We ran GGA-PBEsol on LaYO₃ (lanthanum yttriate) [P3̄m1, trigonal] ((2+2) SL) and found that its CBM effective mass is 1.54 mₑ.
We ran revTPSS on Ti₂PdPtGeSi [Pmm2, orthorhombic] ((1+1) SL) and found that its CBM effective mass is 1.17 mₑ.
When Ga₃AlSb₂As₂ [Amm2, orthorhombic] ((1+1) SL) is calculated with r²SCAN, the CBM effective mass is 0.07 mₑ.
We ran GGA-PBEsol on SrTiO₃ (strontium titanium oxide) [P4mm, tetragonal] and found that its CBM effective mass is 0.59 mₑ. Experimentally, SrTiO3 (phase not stated) has an electron mass of 5 m_e (1.4e+20 carriers per cm³, 0.3 to 4 K, density-of-states, all ellipsoids, n-type, electronic heat capacity).
We ran GGA-PBE on CsKPtC₂ [P2/c, monoclinic] ((2+2) SL) and found that its CBM effective mass is 0.35 mₑ.
We ran GGA-PBEsol on MgCdZn₂S₄ [P3m1, trigonal] ((2+2) SL) and found that its CBM effective mass is 0.18 mₑ.
When Sr2SeS [P4/nmm] (2 + 2 superlattice) is calculated with GGA-PBE (remark: doubtful), the CBM effective mass is 0.40 mₑ.
We ran GGA-PBE on SiGeN₂O [Cm, monoclinic] ((1+1) SL) and found that its CBM effective mass is 0.45 mₑ.